Simulation summary

| formula | space group | functional | result |
|---|---|---|---|
| LaGdNi4Ga2 | P-6m2 | PBEsol | bulk modulus K 93 GPa |
| WCoNi₂ | I4/mmm | r²SCAN | ⟨vF⟩ 2.741 10⁵ m/s |